Calculated properties

non-crystalline SiO2 with free OH at an areal density of 1.4 nm⁻², etch step (*O)2SiF2 + HF(g) → (*O)SiF3 + *OH (HF breaking the Si-O back bond, with a neighbouring group of the surface as the proton's relay; once the site has reacted with 1 HF), attack on the 1.61 Å bond of the Si with pre-reaction bonds to F (1.58, 1.58 Å) and O (1.59, 1.61 Å), in a cell of 1.45 nm² by HSE06-D3(BJ)//r2SCAN+rVV10 with a ωB97M-V cluster correction (remark: r2SCAN+rVV10 missed its lab check on barriers; a higher saddle may lie on the way; one patch of a glass that a learned potential made; one site of one small amorphous model; other bonds change too; the surface is metastable, as it has a lower form) -> barrier height ΔE‡ above the adsorbed pre-reaction complex 1.27 eV, TS energy relative to isolated reactants 0.84 eV, Ea (reverse) 1.68 eV, overall activation energy (maximum energy increase from any state to any subsequent state) 1.27 eV
Si(111) slab whose topmost Si atoms each carry one H, reaction Si-H* + Zr(NMe2)4 → Si-Zr(NMe2)3* + HNMe2 (ligand exchange on a hydrogen-ended surface), lateral cell size 1.15 nm² by RPBE//r2SCAN+rVV10 (remark: not checked against measurements; a lower path may exist) -> intrinsic activation energy (adsorbed state to transition state) 0.70 eV, TS energy relative to isolated reactants 1.23 eV, reverse barrier height measured from the adsorbed product state 0.06 eV, maximum rise in energy from any state to a later one on the full reaction and desorption profile 1.23 eV
clean Ge(001)-(2×1) apart from the reaction site, reaction I* + H* → HI(g) (recombinative desorption) at the two atoms of one dimer (Ge-I and Ge-H), lateral cell area of 2.56 nm² by HSE06-D3(BJ)//r2SCAN+rVV10 (remark: r2SCAN+rVV10 missed its lab check on barriers; a lower path may exist; no saddle was found) -> E_act 2.28 eV